DFT results

With mBEEF, we obtain for C4H12Br4FeAs (F-43m, No. 216) (under 2 GPa) a hole effective mass (harmonic mean over directions) of 0.999 m₀ and a maximum atom-resolved spin moment of 3.844 μB.

Calculations on Al5InSb6 (Pm, No. 6) (-1% equibiaxial strain in (001)) with DFT (LDA) yield a hole effective mass (harmonic mean over directions) of 0.163 m₀.

Calculations on YSc2In2N5 (R3m) (+0.5% uniaxial strain along [0001]) with DFT-PBEsol yield a hole effective mass (harmonic mean over directions) of 0.411 m₀, an E_strain of 0.275 meV atom⁻¹ and a tension-positive uniaxial stress of 1.607 GPa.

With DFT-r2SCAN, we obtain for CdCs4Ge2Zn (C2/m, No. 12) (-3% equibiaxial strain in (001)) a hole effective mass (harmonic mean over directions) of 0.545 m₀, an E_strain of 6.423 meV atom⁻¹ and a half-trace of the in-plane stress tensor (compression negative) of -0.866 GPa.

With DFT-PBEsol, we obtain for Mg3Al3Si2TaO14 (P321) (remark: doubtful) a hole effective mass (harmonic mean over directions) of 5.289 m₀.

Calculations on BaILuO6 (P312, No. 149) with PBEsol+D3(BJ) (remark: doubtful) yield a hole effective mass (harmonic mean over directions) of 4.961 m₀.

Calculations on LiRbTe2Zn (I-4m2, No. 119) with EV93 (remark: doubtful) yield a hole effective mass (harmonic mean over directions) of 0.561 m₀.

Calculations on Sc2Ge2O7 (scandium pyrogermanate) (C2/m, No. 12) (under 9 GPa) with mTASK (remark: doubtful) yield a hole effective mass (harmonic mean over directions) of 2.472 m₀.

With DFT-PBEsol, we obtain for CaC4O4 (calcium squarate) (I4_1/amd, No. 141) (-1.6% uniaxial deformation along [100]) (remark: doubtful) a hole effective mass (harmonic mean over directions) of 2.562 m₀.

With DFT-PBEsol, we obtain for AlO4W (C2/m, No. 12) (remark: doubtful) a hole effective mass (harmonic mean over directions) of 4.655 m₀.

Experiment gives MoSe2 (phase not stated) a hole mass of 0.75 m_e (monolayer, spin-resolved, heavier of two spin-split valence bands). With mTASK, we obtain for MoSe2 (molybdenum diselenide) (P-6m2, No. 187) (remark: doubtful) a hole effective mass (harmonic mean over directions) of 1.252 m₀.

With DFT-PBEsol, we obtain for O6ScY3 (R-3, No. 148) (under biaxial strain of +2.25% in the (10-10) plane, other dimensions fixed) (remark: doubtful) a hole effective mass (harmonic mean over directions) of 1.559 m₀.

Calculations on Ge2SeSnTe2 (Immm, No. 71) with optB88-vdW (remark: doubtful: the gap is so narrow that the bands may be inverted) yield a hole effective mass (harmonic mean over directions) of 0.040 m₀.

With rVV10, we obtain for Cu2TeI6 (R-3) a hole effective mass (harmonic mean over directions) of 0.615 m₀, a polycrystalline shear modulus in the Voigt-Reuss-Hill approximation of 7.76 GPa, a Hill-averaged Young's modulus of 20.48 GPa, a C11 of 36.92 GPa and a C12 of 15.61 GPa.

With BEEF-vdW, we obtain for Al7P6Sb (Cm, No. 8) a hole effective mass (harmonic mean over directions) of 0.369 m₀.

With r²SCAN+D3(BJ), we obtain for β-krypton difluoride (P4_2/mnm, No. 136) a hole effective mass (harmonic mean over directions) of 2.161 m₀.

With DFT-PBEsol, we obtain for monoclinic BiO3Sr (under biaxial strain of +3% in the (010) plane, other dimensions fixed) a hole effective mass (harmonic mean over directions) of 1.019 m₀, a median photon energy hν for optical transitions of 2.583 eV, an E_strain of 19.91 meV atom⁻¹ and a half-trace of the in-plane stress tensor (compression negative) of 6.801 GPa.

With DFT-PBEsol, we obtain for F6GaK2Li (Fm-3m, No. 225) (remark: doubtful) a hole effective mass (harmonic mean over directions) of 2.690 m₀.

With MS-PBEl, we obtain for AgAuO4Sr2 (C2/m, No. 12) a hole effective mass (harmonic mean over directions) of 0.816 m₀.

With DFT-r2SCAN, we obtain for Ag2GaSbTe4 (Aem2, No. 39) a hole effective mass (harmonic mean over directions) of 0.465 m₀ and a relative energy vs. Fmm2 ordering of 35.49 meV atom⁻¹.

With rVV10, we obtain for C10H10Br2CdN6O2 (P-1, No. 2) (in the unit cell of C10H10Cl2CdN6O2) (remark: doubtful) a hole effective mass (harmonic mean over directions) of 1.600 m₀.

With DFT-r2SCAN, we obtain for Al2Te3 (I41md) a hole effective mass (harmonic mean over directions) of 0.454 m₀.

With vdW-DF-C09, we obtain for As4BGaRb6 (C2, No. 5) (in the unit cell of Cs6GaBAs4) a hole effective mass (harmonic mean over directions) of 1.944 m₀.

Calculations on CuLu3O6 (P-1, No. 2) (-1.5% uniaxial deformation along [010]) with DFT-r2SCAN (remark: doubtful) yield a hole effective mass (harmonic mean over directions) of 1.273 m₀.

Calculations on AuCoNa2O4 (Pm, No. 6) with DFT-r2SCAN yield a hole effective mass (harmonic mean over directions) of 4.862 m₀ and a maximum atom-resolved spin moment of 1.678 μB.

With rSCAN, we obtain for C12H6N2O2S2 (P2_1/c, No. 14) (under 6 GPa) a hole effective mass (harmonic mean over directions) of 1.578 m₀.

With vdW-DF-cx, we obtain for C5H10CdN4O4S2 (P2_12_12_1, No. 19) (under 6 GPa) (remark: doubtful) a hole effective mass (harmonic mean over directions) of 3.386 m₀.

Calculations on post-perovskite MgGeO3 (Cmcm) (+0.5% biaxial strain in the (001) plane) with DFT-PBEsol (remark: doubtful) yield a hole effective mass (harmonic mean over directions) of 1.683 m₀.

Calculations on HfS2 (hafnium disulphide) (P4_2/nmc, No. 137) with TASK yield a hole effective mass (harmonic mean over directions) of 0.471 m₀.

Calculations on In2Pd4Sb2Ti3Zr (C2, No. 5) with DFT-PBEsol yield a hole effective mass (harmonic mean over directions) of 0.909 m₀.

Calculations on Mo2Se3Te5W2 (Cm, No. 8) (under 8 GPa) with rev-vdW-DF2 yield a hole effective mass (harmonic mean over directions) of 1.328 m₀.

With AM05, we obtain for KNbO3 (potassium niobium oxide) (Amm2, No. 38) (under 5 GPa) (remark: doubtful) a hole effective mass (harmonic mean over directions) of 1.455 m₀.